Computed values

With DFT-r2SCAN, we obtain for an In atom (bonded to 6 O at 2.12 to 2.63 Å) in amorphous In-Ga mixed oxide with a molar In-to-Ga ratio of 2:1 (non-defective cell, melt-quench realization 3) (remark: such values missed their lab check, which had only other elements; a learned potential made the glass) a ¹¹⁵In nuclear quadrupole coupling constant (C_Q) of -194 MHz and an EFG tensor asymmetry of 0.87.
Calculations on an In atom (with a share of the trapped electrons; neighbours O at 2.19, 2.20, 2.21 and 2.21 Å; nearest metal Zn at 2.62 Å; 3.95 Å from the defect) at interstitial H (charge -1; as a hydroxyl; nearest metals Zn at 2.5 Å, In at 2.6 Å, In at 2.6 Å, Zn at 2.7 Å and In at 2.9 Å) in amorphous In-Zn mixed oxide with a molar In-to-Zn ratio of 2:1 with LAK on r²SCAN geometries (remark: such values missed their lab check, which had only other elements; a learned potential made the glass; it may ionize in a larger cell; metals trap two of the electrons, and in HSE06 such forms are almost never as stable as charge +1; includes a lasting rearrangement of the glass) yield a ¹¹⁵In nuclear quadrupole coupling constant (C_Q) of -111 MHz and an EFG tensor asymmetry of 0.24.
Calculations on an In atom (bonded to 5 O; 3.60 Å from the defect) at an O vacancy (charge +2; the missing O was bonded to 4 In; nearest metals In at 1.8 Å, In at 2.4 Å, In at 2.9 Å, In at 3.0 Å and Zn at 3.2 Å) in amorphous In-Zn mixed oxide with a molar In-to-Zn ratio of 5:1 with HSE06 on r²SCAN geometries (remark: such values missed their lab check, which had only other elements; a learned potential made the glass) yield a ¹¹⁵In nuclear quadrupole coupling constant (C_Q) of -121 MHz.
With DFT-r2SCAN, we obtain for an In atom (bonded to 5 O; to 4 O without the defect; 3.40 Å from the defect) at an O vacancy holding one H (charge +1; as H on metal; the missing O was bonded to 2 In, 1 Ga and 1 Zn; nearest metals Ga at 1.8 Å, Zn at 2.1 Å, In at 2.2 Å, In at 2.5 Å and In at 3.4 Å) in amorphous In-Ga-Zn oxide (In:Ga:Zn = 3:2:1) (remark: such values missed their lab check, which had only other elements; a learned potential made the glass; the sign means little, as η is near 1) a ¹¹⁵In nuclear quadrupole coupling constant (C_Q) of 317 MHz and an EFG tensor asymmetry of 0.93.